Calculated properties

Formula & Method & Remark & Shortest bond from adsorbate Cl to surface Hf [Å] & Shortest bond from adsorbate Si to surface Hf [Å] & Shortest bond from adsorbate Br to surface Hf [Å] & Longest Cl-Si bond length within the adsorbate [Å] & Si-Br bond length within the adsorbate [Å] \\
\hline
Si-terminated HfSi(210) (lattice constants b < c < a) with adsorbed SiBrCl$_2$ & rev-vdW-DF2 & some starts fell apart, so it may be short-lived & 2.62 & 2.62 & 2.81 & 2.31 & 2.50 \\